Ce4UO10 (I4/m) by r²SCAN+U => dNN(U–O) 2.29 Å, dNN(Ce–O) 2.35 Å